crystal  case  method  remark  stable charge state across the Al₀.₂₅Ga₀.₇₅N band gap [e]
missing oxygen atom with 2 added fluorine atoms near the interface of SiO₂ with the polar faces of Al₀.₂₅Ga₀.₇₅N  1.0 Å on the a-SiO₂ side of interface 1, Al₀.₂₅Ga₀.₇₅N(0001) metal face  DFT-HSE06  one site in one model; shallow levels aren't counted  0.00
near-interface Si dangling bond (three N neighbours) with an extra F, Si₃N₄ on polar-face Al₀.₂₅Ga₀.₇₅N  a-Si₃N₄/Al₀.₂₅Ga₀.₇₅N(000-1) N-face, interface 2, 5.1 Å into the a-Si₃N₄  DFT-HSE06  one site in one model; shallow levels aren't counted; a lower structure may be missing  0.00